Calculated properties

According to r2SCAN+rVV10, C$_{16}$H$_{11}$BrO (P1) (remark: doubtful) has an electron effective mass m* of 5.07 m_0. At the N12 level, LuNbO$_4$ (I4$_1$/amd) shows an electron effective mass m* of 1.06 m_0. At the TM level, C$_{30}$H$_{20}$OS (P$\bar{1}$) shows an electron effective mass m* of 2.40 m_0. At the DFT-PBEsol level, Ba$_2$SnO$_2$S$_2$ (P2$_1$/m) shows an electron effective mass m* of 0.49 m_0.